HSE06 hybrid DFT gives Pd2Ni (I4/mmm) (+2% uniaxial strain along [001]) a net magnetization of 0.60 μB/atom. MACE-MPA-0 (machine-learned potential) predicts that triclinic LaLu3S8 (P1, No. 1) has a Hill shear modulus of 25.26 GPa, a VRH-averaged elastic modulus E of 67.87 GPa, a ν_H of 0.344, a longitudinal sound velocity v_l (polycrystalline) of 4.373 km/s, a transverse acoustic velocity v_T in polycrystalline form of 2.135 km/s and an elastic-constant Debye temperature T_D of 251.1 K. r2SCAN meta-GGA predicts that tetragonal BaGe2In4Si (P4/mmm, No. 123) has an atomic volume of 26.4 Å³/atom. DFT (PBEsol) gives cubic Al2CaO4 (Fd-3m, No. 227) (remark: without LO-TO splitting) an ω_max(Γ) of 750 1/cm. DFT-LDA gives trigonal ordered Zn0.5Hg0.5S (P3m1, No. 156) (remark: without LO-TO splitting) an ω_max(Γ) of 346 1/cm. MACE-MPA-0 (machine-learned potential) predicts that tetragonal Cu2InNiSn8 (I4/mmm, No. 139) has a minimum optical phonon frequency ω_min at the Γ point (imaginary modes negative) of 39.16 1/cm. r2SCAN meta-GGA predicts that Bi2ScAlO6 (R3) has a transverse acoustic velocity v_T in polycrystalline form of 2.727 km/s and an elastic-constant Debye temperature T_D of 390.8 K. DFT (PBEsol) predicts that orthorhombic AgAuIn2 (Amm2, No. 38) has a formation energy per atom of -0.13 eV atom⁻¹. DFT (PBEsol) predicts that orthorhombic BeSeTe3Zn3 (Pmm2, No. 25) has a m_e* of 0.16 m₀. HSE06 hybrid DFT predicts that monoclinic RaS2 (C2/c, No. 15) (remark: doubtful) has a m_e* of 0.50 m₀. DFT (PBEsol) gives orthorhombic IrMo4RuW2 (Pmmm, No. 47) a bulk modulus B of 310 GPa. r2SCAN meta-GGA gives tetragonal PPt5Si (P4/mmm, No. 123) a formation energy per atom of -0.34 eV atom⁻¹.